Simulation summary

hybrid DFT (HSE06) predicts that F on O's site in amorphous In-Ga-Zn oxide (In:Ga:Zn = 3:2:1) (remark: a learned potential made the glass; not checked against measurements) has a width (standard deviation) of the distribution over sites of V_O filling energies (from half a molecule of F2, charge going from 0 to +1, EF = E_CBM) of 0.33 eV and a width (standard deviation) of the distribution over sites of V_O filling energies (from half a molecule of F2, charge going from +2 to +1, EF = E_CBM) of 0.31 eV.